cyclo[CH(CH3)CH2N(CH3)2SiO] surface species on nickel (111) by optB88-vdW//rev-vdW-DF2 (remark: the same calculation in rev-vdW-DF2 missed its lab check) -> formation energy (against CH4(g), NH3(g), SiH4(g), H2O(g) and H2(g)) 1.53 eV
interstitial O close to the interface of Al2O3 on the Ga-terminated (001) surface of GaAs, 1.0 Å into the amorphous Al2O3 from interface 2, the lower cation-terminated (001) face of GaAs against Al2O3, bonded to 1 Al + 2 Ga at charge +2, bonded to 1 Al + 2 Ga at charge -2, Fermi level at the VBM of GaAs, against O2 molecules by HSE06 (remark: one site in one model; the defect moves or rebonds away from this site; its depth differs with its charge; not checked against measurements) -> formation energy (charge +2) -1.86 eV
HCOO adsorbed on Mo(110) precovered with 1.1 PhMe per nm², slab area 1.75 × 10⁻¹⁴ cm² per cell by rev-vdW-DF2 (remark: this method missed its lab check on clean surfaces) -> formation energy (against H2O(g), CH4(g) and H2(g)) -0.21 eV
atomically adsorbed hydrogen on Ta-covered Al3Ta(110) (Al-terminated, initial Ta coverage 17.9 per nm²), slab area 1.4 × 10⁻¹⁴ cm² per cell by RPBE//rev-vdW-DF2 (remark: the same calculation in rev-vdW-DF2 missed its lab check on clean surfaces) -> formation energy (against H2(g)) -1.06 eV, change in adsorption energy from the clean surface (positive if weaker) -1.20 eV
AlH(MeCp) adsorbed on Al-terminated D023-ZrAl3(110) by optB88-vdW//rev-vdW-DF2 (remark: the same calculation in rev-vdW-DF2 missed its lab check) -> formation energy (against Al(s), CH4(g) and H2(g)) 4.90 eV
V_Ga near the interface of Al2SiO5 with the (0001) face of GaN, 6.1 Å deep into the GaN at interface 1 (Ga-face (0001) GaN vs Al2SiO5), site with 4 N neighbours, Fermi energy at the GaN VBM, α-Ga as the Ga reservoir by r²SCAN (remark: one site in one model; not checked against measurements) -> formation energy (charge 0) 7.45 eV, formation energy (charge -1) 8.30 eV, formation energy (charge -2) 9.56 eV, formation energy (charge -3) 11.24 eV
RhCl(CO) adsorbed on Rh(211) precovered with 15.0 O per nm², 1.07 nm² cell by RPBE//rev-vdW-DF2 (remark: the same calculation in rev-vdW-DF2 missed its lab check on clean surfaces; the surface itself rearranges; the layer rearranges into a higher form than its reference, and a lower one may exist; the search may have missed a lower arrangement of the layer) -> formation energy (against Rh(s), CH4(g), H2O(g), HCl(g) and H2(g)) 1.91 eV
a W vacancy near the interface of amorphous Al2O3 on monolayer WSe2, 3.2 Å into the monolayer WSe2 from interface 2, at a site bonded to 6 Se, Fermi level at the VBM of monolayer WSe2, against bcc W by r2SCAN+rVV10 (remark: one site in one model; includes a wider rearrangement of the stack; the carrier is trapped on other atoms nearby; not converged with the cell's size; not checked against measurements) -> formation energy (charge -4) 9.20 eV